First-principles data

Compound & Space group & System & Method & Result \\
\hline
GaBr$_2$ (gallium dibromide) & C2/m, #12 & under 6 GPa & r2SCAN+rVV10 & median energy of the optical transitions 7.049 eV \\
As2 Ba1 Zn2 & P$\bar{3}$m1, #164 & -2% isotropic strain within the (0001) plane & r2SCAN-L & median energy of the optical transitions 3.406 eV; energy relative to the unstrained cell 6.812 meV/atom; mean in-plane stress, positive in tension -2.771 GPa \\
Al3 As1 S3 & Cm, #8 & - & r2SCAN meta-GGA & median energy of the optical transitions 6.397 eV \\
Hg1 Se3 Te3 Zn5 & P3m1, #156 & under 1.5 GPa & r2SCAN meta-GGA & median energy of the optical transitions 4.992 eV \\
In2AlBAs4 & Amm2 & on the lattice of In2AlBP4 & r2SCAN meta-GGA & median energy of the optical transitions 4.411 eV \\
Ag2 Ge1 Mg1 Se4 & Ama2, #40 & - & sX-LDA & median energy of the optical transitions 5.196 eV \\
MgAl2SnO6 & P-3m1 & - & TM & median energy of the optical transitions 9.164 eV \\
wurtzite-stannite copper zinc silicon selenide & - & - & rVV10 & median energy of the optical transitions 3.767 eV \\
alpha-magnesium sesquicarbide & - & - & mTASK & median energy of the optical transitions 6.040 eV \\
Cd3 S2 Se1 & P6$_3$mc, #186 & under 2 GPa & TM & median energy of the optical transitions 5.517 eV \\
Li2TlAsS4 & I-42m & - & HSE06+BSE & median energy of the optical transitions 5.478 eV \\
SeO$_2$ (selenium dioxide) & Pmc2$_1$, #26 & -1.5% isotropic strain within the (100) plane & r2SCAN+D4 & median energy of the optical transitions 7.505 eV \\
Al1 B2 N2 P1 & P3m1, #156 & - & r2SCAN meta-GGA & median energy of the optical transitions 8.013 eV \\
Cu3 Li1 Te4 Zr1 & P$\bar{4}$3m, #215 & shear strain of +3.6% between the [001] and [110] directions & DFT (PBEsol) & median energy of the optical transitions 3.663 eV; energy relative to the unstrained cell 1.440 meV/atom; shear stress 0.510 GPa \\
MgCd3SeTe3 & P3m1 & -3.6% biaxial strain in the (0001) plane, other dimensions held & r2SCAN meta-GGA & median energy of the optical transitions 5.219 eV; energy relative to the unstrained cell 28.90 meV/atom; mean in-plane stress, positive in tension -3.994 GPa \\
Ag1 I1 Mg2 O6 & R3, #146 & - & SCAN & median energy of the optical transitions 9.795 eV \\